Task: estimate the r2SCAN result for a Ga<sub>16</sub>Al<sub>15</sub>BAs<sub>32</sub>(211) slab [I-42m].
Answer: surface energy 0.94 J/m2

Q: What does r2SCAN give for the (111) surface of Hf2AlSi [Amm2]?
A: The surface energy is 1.82 J/m2.

Task: estimate the r2SCAN result for a Cd<sub>2</sub>TiO<sub>4</sub>(210) slab [Fd-3m].
Answer: surface energy 1.12 J/m2

Task: estimate the PBEsol result for a Hf<sub>5</sub>Zr<sub>2</sub>N<sub>2</sub>(401) slab [C2/m].
Answer: surface energy 1.72 J/m2

Task: estimate the r2SCAN+rVV10 result for a GeIr<sub>2</sub>O<sub>6</sub>(111) slab [C2/m].
Answer: surface energy 1.75 J/m2

Q: What does r2SCAN give for a Sr<sub>7</sub>In<sub>3</sub>N<sub>2</sub>(151) slab [Cmmm]?
A: The surface energy is 0.68 J/m2.

Q: What does r2SCAN give for a Cu<sub>4</sub>ScAl<sub>3</sub>(SO<sub>4</sub>)<sub>8</sub>(021) slab [C2/m]?
A: The surface energy is 0.55 J/m2.

Q: What does r2SCAN give for a Na<sub>3</sub>BiO<sub>4</sub>(021) slab [P2/c]?
A: The surface energy is 0.77 J/m2.